DFT results

## SrSnSe2 (space group P4/mmm)
GGA-PBEsol results
density: 5.374 g/cm³
mean distance to the nearest neighbour: 3.040 Å
mean distance from Sn to its 6 nearest neighbours: 3.042 Å
mean distance from Sr to its 6 nearest neighbours: 3.042 Å

## Co₃Cs₂KSe₆ (space group #12), -1.2% biaxial strain in the (100) plane
vdW-DF results
calculated band gap: 0.58 eV

## aluminium monotelluride (space group #225), on the lattice of GaTe
rVV10 results
calculated band gap: 0.00 eV

## Ti5Ag (space group Cmmm)
HSE results
calculated band gap: 0.00 eV

## CuGa₂Ni₂RuTa₂ (space group #21), on the lattice of V2CuRuNi2Ga2
r²SCAN results
lowest optical phonon at the zone centre (negative if imaginary): 63.85 cm⁻¹

## MoRu (space group #51)
GGA-PBEsol results
volume: 14.3 Å³/atom

## AuSnAs (space group P3m1)
GGA-PBEsol results
elastic constant C13: 77.88 GPa
elastic constant C33: 112.8 GPa
elastic constant C44: 52.39 GPa
Poisson's ratio (Hill average): 0.365
longitudinal speed of sound in a polycrystal: 3.369 km/s
transverse speed of sound in a polycrystal: 1.554 km/s

## TaTiW₂ (space group #12)
r²SCAN results
phonon-limited resistivity at 300 K: 14.5 μΩ cm

## Ir₂Mo₅Ta (space group #115)
GGA-PBEsol results
calculated band gap: 0.00 eV

## TeW₃ (space group #223), on the lattice of Nb3Te
r²SCAN results
mean distance to the nearest neighbour: 2.713 Å
mean distance from the W site to its 14 nearest neighbours: 3.062 Å

## TaVIr2O8 (space group Immm), +1% biaxial strain in the (001) plane, other dimensions held
r2SCAN+rVV10 results
density of states within about 0.4 eV of the Fermi level: 0.310 states/eV per atom
spin polarisation near the Fermi level: 29.94 %
largest spin moment on one atom: 1.129 μB

## C₄Si₃Sn₅ (space group #156)
PET-MAD-S 1.6 (machine-learned potential) results
volume: 17.5 Å³/atom

## CdMg₄S₄Se (space group #119), -4.5% biaxial strain in the (110) plane
r2SCAN+D4 results
static dielectric constant: 6.7

## InMgRh₂ (space group #225), on the lattice of MgNi2In
r²SCAN results
electron-phonon coupling constant λ: 0.084
electrons' mean free path at 300 K: 41.76 nm

## GaSi2Ge (space group R3m)
GGA-PBEsol results
density of states within about 0.2 eV of the Fermi level: 0.380 states/eV per atom
mean Fermi velocity: 10.42 10⁵ m/s
shear modulus (Hill average): 21.39 GPa
Young's modulus (Hill average): 58.84 GPa
elastic constant C11: 108.9 GPa
elastic constant C12: 54.11 GPa

## InMnP (space group P4/nmm)
PBEsol+SOC results
density of states within about 0.2 eV of the Fermi level: 0.964 states/eV per atom